First-principles data

- GaN, complex formed by a gallium vacancy and aluminum on the gallium site (V(Ga)–Al(Ga)), charge -2, spin 1/2, about C1 symmetry, nucleus: Ga with 4 N at 1.92 to 1.96 Å, 1.92 Å from the atom with the most spin: PBEsol on HSE06 geometries quadrupole coupling eQVzz/h of ⁶⁹Ga 13.5 MHz, net spin on the atom (in its Voronoi cell) -0.002 electrons